Calculated properties

Mg2Cu3P (space group P63/mmc), Cd substituting for Mg, 1 in 12 by HSE06 => density of states within about 0.4 eV of the Fermi level 0.170 states/eV per atom
Sr3Ti2RuO9 (space group Cmmm), V substituting for Ti, 1 in 4 by LDA => density of states within about 0.4 eV of the Fermi level 0.261 states/eV per atom, spin polarisation near the Fermi level -5.33 %, net spin moment of the cell 0.997 μB, largest spin moment on one atom 0.356 μB
cubic Rh$_6$Sc$_2$B (space group No. 225) by SCAN+rVV10 => density of states within about 0.4 eV of the Fermi level 0.664 states/eV per atom
hexagonal AlNiZr (space group No. 189), Au substituting for Ni (6-fold site), 16.7% Au substitution by LDA => density of states within about 0.4 eV of the Fermi level 0.669 states/eV per atom
PdNi7Ge2Si6 (space group Pm), neutral Ni vacancy (next to 4 Ni and 6 Si), 32-atom cell by r²SCAN => density of states within about 0.4 eV of the Fermi level 0.300 states/eV per atom
tetragonal ZnCuY$_2$As$_2$O$_2$ (space group No. 115), Ga substituting for Zn, 1 of 4 replaced by GGA-PBEsol => density of states within about 0.4 eV of the Fermi level 0.183 states/eV per atom
BaCuGe3 (space group I4mm), K substituting for Ba, 1 in 5 by r²SCAN => density of states within about 0.4 eV of the Fermi level 0.256 states/eV per atom
tetragonal PtBaSi$_3$ (space group No. 107), neutral vacant Si site (5-fold site), 25-atom host supercell by r²SCAN => density of states within about 0.4 eV of the Fermi level 0.311 states/eV per atom
hexagonal Au$_{15}$Pt (space group No. 187) by HSE06 => density of states within about 0.4 eV of the Fermi level 0.270 states/eV per atom
Pt4PdAu (space group P4/mmm), neutral Au vacancy, 24-atom cell by GGA-PBEsol => density of states within about 0.4 eV of the Fermi level 1.390 states/eV per atom
IrO2 (space group P42/mnm) by TPSS => density of states within about 0.4 eV of the Fermi level 0.481 states/eV per atom
SnGe7 (space group C2/m), Bi substituting for Sn, 1 in 4 by vdW-DF3-opt1 => density of states within about 0.4 eV of the Fermi level 0.151 states/eV per atom